Simulation summary

tetragonal LiRh2Si2 (P4/mbm)
functional: PW91
volume: 13.7 Å³/atom

monoclinic hafnium(IV) oxide (P21/c), uniaxial strain ε = +1.5% along [010]
functional: PET-OMAD-S (machine-learned potential)
energy relative to the unstrained cell: 1.909 meV/atom
uniaxial stress, positive in tension: 3.764 GPa

rhombohedral Mn3InO6 (R3)
functional: PET-OMat-S (machine-learned potential)
remark: not the ground state
lowest optical phonon at the zone centre (negative if imaginary): -341.1 cm⁻¹

trigonal CdBe3S3Se (P3m1)
functional: GLLB-SC
electron effective mass: 0.45 m_e

In3GaP4 (Cm)
functional: PBE
lowest optical phonon at the zone centre (negative if imaginary): 53.34 cm⁻¹

tetragonal AlB3N4 (P-4m2), (110)-plane biaxial strain: -1.5%
functional: GFN1-xTB (tight binding)
volume: 7.0 Å³/atom

hexagonal Ge3Si3N8 (P-6), uniaxial strain ε = -2% along [11-20]
functional: HSE06@PBE
calculated band gap: 4.83 eV

delafossite AgTaN2 (R-3m)
functional: PBE
electron effective mass: 0.35 m_e

cryolite-type trisodium yttrium hexafluoride
functional: PBE
electron effective mass: 0.58 m_e

Zr2SnPtSe8, nanosheet, +1.6% uniaxial strain along the shortest lattice vector
functional: HSE06@PBE
remark: doubtful: the k-points may have missed a band edge, or a crossing of bands
electron affinity: 4.93 eV

hexagonal close-packed aluminium, (0001)-plane biaxial strain: -2.4%
functional: PBE
calculated band gap: 0.00 eV
experimental value: unstrained Al (phase not stated): band gap = 0 eV (a metal, no gap)

rhombohedral Pb2TeS (R-3m), uniaxial strain ε = +1% along [11-20]
functional: PBEsol
lattice constant a: 4.358 Å
lattice constant c: 21.21 Å
density: 8.146 g/cm³
mean distance to the nearest neighbour: 3.025 Å
shortest distance from Pb to its first shell of neighbours: 2.969 Å
longest distance from Pb to its first shell of neighbours: 3.193 Å

monoclinic Bi4PO4Br (C2/m)
functional: HSE06
calculated smallest direct gap: 0.857 eV

orthorhombic SnSiO4 (C2221)
functional: MACE-MPA-0+D3(BJ) (machine-learned potential)
shear modulus (Hill average): 13.53 GPa
Young's modulus (Hill average): 27.42 GPa
Poisson's ratio (Hill average): 0.013
longitudinal speed of sound in a polycrystal: 2.739 km/s
transverse speed of sound in a polycrystal: 1.924 km/s
elastic Debye temperature: 246.9 K

orthorhombic HfTa3 (Cmmm), uniaxial strain ε = +3% along [001]
functional: PBEsol
density of states within about 0.2 eV of the Fermi level: 1.504 states/eV per atom
energy relative to the unstrained cell: 8.806 meV/atom
uniaxial stress, positive in tension: 5.162 GPa

RbPbIClBr (Pmmm)
functional: LDA
volume: 39.5 Å³/atom